First-principles data

At the HSE06@PBE level, the (100) surface plane of Ba2CaB2O6 (C2/m) (4.2 Å thick layer) shows a computed VBM–CBM gap of 3.71 eV.